Calculated properties

## CuGaTeS [Cc, No. 9]
r²SCAN+rVV10+SOC results
energy relative to the composition-weighted average of CuGaS2 and CuGaTe2 in their I-42d forms: 37.52 meV per atom